Simulation summary

r²SCAN predicts that AgHg2GaS4 (I-42m, tetragonal) has a density of 6.174 g/cc, a mean nearest-neighbor separation of 2.393 Å, a lattice parameter along the a axis of 5.842 Å, a lattice parameter c of 11.14 Å and an average nearest-neighbor distance around S (CN = 4) of 2.497 Å.

r²SCAN predicts that scandium-site titanium (TiSc) in ScRh3C (Pm-3m, cubic) (substitution level 1/8) (remark: doubtful) has a ΔE_sub of 1.41 eV.

GGA-PBEsol gives a neutral vacant hafnium site (VHf) (site 3 of 3) in ordered Hf1.5Zr0.5CN (P4mm, tetragonal) (simulation box of 32 atoms) a density of states within about 0.4 eV of the Fermi energy of 0.177 states/eV per atom.

r²SCAN predicts that the (110) facet of WMo2Co2 (I4mm, tetragonal) (thickness t = 8.8 Å) (remark: doubtful: it includes the strain energy of another functional's geometry) has a γ_surf of 2.91 J m⁻².

r²SCAN predicts that Zr3SnO8 (I-42m) has a formation energy of -3.22 eV atom⁻¹.

r²SCAN predicts that In2Al (Fddd, orthorhombic) has a calculated band gap of 0.00 eV.

HSE predicts that the (11-20) surface of YPdAs (P63mc) (6.4 Å film) has a calculated lowest direct band-gap energy E_dir of 0.521 eV.

GGA-PBEsol predicts that Ta8VN9 (Cc) (middle pair) (remark: doubtful: the cell, or its vacuum, may be too small for this result) has a pair interaction energy E_int (negative values indicate attraction) of -0.061 eV.

GGA-PBEsol predicts that aluminum-site copper (CuAl) in 3R-AgAlO2 (substitution level 1/7) has a ΔE_sub of 6.71 eV.

HSE06+D3(BJ) gives Hf2ZrNb2S10 (P3m1, trigonal) a density of states within about 0.4 eV of the Fermi energy of 0.252 states/eV per atom.

Measurements on Ga (Cmce) find a mean surface energy of 0.767 J/m² (283 to 293 K). MACE-MPA-0 (machine-learned potential) gives the (110) facet of body-centered tetragonal Ga (thickness t = 18.0 Å) a γ_surf of 0.51 J m⁻².

HSE gives the (110) surface of Pt5PdCu4 (P4/mmm) (5.8 Å film) a calculated band gap of 0.00 eV.

GGA-PBEsol predicts that AgAuSn (F-43m, cubic) has an average volume per atom of 21.8 Å³ per atom.

HSE gives Te substituting for Se (site 2 of 3) in a sheet of Mo2SSe3 (1 in 18) a calculated widest band gap in the vicinity of the Fermi level of 2.057 eV and a calculated energy of the lowest unoccupied state relative to the highest occupied state of 2.057 eV.

r2SCAN+rVV10+SOC predicts that the (110) facet of Cs2Zn2STe2 (C2/m, monoclinic) (thickness t = 12.4 Å) (remark: doubtful: it includes the strain energy of another functional's geometry) has a γ_surf of 0.30 J m⁻².

rVV10 gives a nanosheet of UNI (P4/nmm, tetragonal) (thickness 1 layer) a mean nearest-neighbor separation of 2.671 Å, a vertical height h between the lowest and highest atoms of 6.350 Å and a lattice parameter along the a axis of 3.942 Å.